O vacancy near the interface of HfO2/SiO2 on Si(001), 3.6 Å from the second SiO2/HfO2 interface, numbered 3, into amorphous HfO2, 3 Hf bonded | TASK (remark: one site in one model; not converged with the cell's size; a lower structure may be missing; the same calculation in HSE06 missed its lab check) | +2/0 CTL with respect to the VBM of Si: 0.52 eV
O vacancy near the interface of Hf0.5Zr0.5O2/SiO2 on Si(001), 1.1 Å into the amorphous Hf0.5Zr0.5O2 from interface 2, the first interface of SiO2 with Hf0.5Zr0.5O2, at a site bonded to 1 Hf + 2 Zr | HSE (remark: one site in one model; a metastable level; this method missed its lab check) | +1/0 CTL with respect to the VBM of Si: 0.94 eV | (+1/0) charge transition level below the CBM of Si: 0.19 eV | trap energy ET − EV for the +1/0 transition, with respect to the a-SiO2 valence band: 4.41 eV | CTL (+1/0) depth below the a-SiO2 CBM: 3.06 eV | trap energy ET − EV for the +1/0 transition, with respect to the a-Hf0.5Zr0.5O2 valence band: 4.06 eV | CTL (+1/0) depth below the a-Hf0.5Zr0.5O2 CBM: 1.25 eV
H interstitial near SiO2/Si(001) with 1.5% biaxial tension, amorphous SiO2 layer, 1.2 Å away from interface 1, bonded to 1 silicon when the charge is +1 and to 1 hydrogen when it is -1 | HISS (remark: one site in one model; a metastable level in HSE06; its rebonding leaves an atom further out short of a bond; the defect moves or rebonds away from this site; the H stays a proton, with its electrons on the stack's own atoms; not converged with the cell's size; its depth differs with its charge; the same calculation in HSE06 missed its lab check) | 0/-1 CTL with respect to the VBM of Si: 1.08 eV